Calculated properties

With r2SCAN+rVV10, we obtain for a free-standing (010) slab of monoclinic (P21/c) HfO₂ with 6 cation layers (after in-plane lattice relaxation, areas referred to the as-cut slab, bare surfaces) (remark: not checked against measurements; the k-mesh can miss a band edge) a VBM depth below the mean vacuum level of the two faces of 8.41 eV, an electron affinity E_vac − EC (avg. of both sides) of 3.99 eV and a calculated band gap (counting any surface states) of 4.42 eV.
With r2SCAN+rVV10, we obtain for a substrate-free Hf₀.₅Zr₀.₅O₂ film with a thickness of 8 cation layers, cut parallel to the (111) plane of the polar Pca21 crystal (polar along c, Hf and Zr ordered in alternate layers, positive face carrying 1 extra OH⁻ and negative face 1 extra H⁺ per 45 Å²) (remark: the same calculation in HSE06 missed its lab check; sensitive to the arrangement of H; the k-mesh can miss a band edge) an ionization energy (IE) from the bulk VBM at the face with positive polarization charge of 7.09 eV and an ionization energy from the bulk VBM at the negative polar surface of 6.30 eV.
Calculations on a free-standing (011) slab of monoclinic (P21/c) ZrO₂ with 6 cation layers (unpassivated) with r2SCAN+rVV10 (remark: not checked against measurements; the k-mesh can miss a band edge) yield a VBM depth below the mean vacuum level of the two faces of 6.29 eV, an electron affinity E_vac − EC (avg. of both sides) of 2.09 eV and a calculated band gap (counting any surface states) of 4.20 eV.
With r2SCAN+rVV10, we obtain for a free-standing (100) film of 6 cation layers cut from cubic (fluorite, Fm-3m) CeO2 (bare) (remark: not checked against measurements; the k-mesh can miss a band edge) a VBM depth below the mean vacuum level of the two faces of 7.20 eV, an electron affinity E_vac − EC (avg. of both sides) of 5.33 eV and a calculated band gap (counting any surface states) of 1.87 eV.
With HSE06 on r2SCAN+rVV10 geometries, we obtain for an unsupported (112) thin film of I41/amd anatase TiO₂ with a thickness of 4 metal-atom layers (unpassivated) (remark: not checked against measurements; the k-mesh can miss a band edge) a VBM depth below the mean vacuum level of the two faces of 8.98 eV, an electron affinity E_vac − EC (avg. of both sides) of 4.90 eV and a calculated band gap (counting any surface states) of 4.08 eV.